Simulation summary

r2SCAN+U gives K3Co4O8 [P4mm] a magnetic moment of 0.01 μB per atom.